{"compound": "MgHgZn2Te3Se", "space_group": "Cm", "method": "WC", "remark": "doubtful: it includes the strain energy of another functional's geometry", "formation energy referenced to the I-42m phases of MgHgZn2Se4 and MgHgZn2Te4 [meV/atom]": 7.499}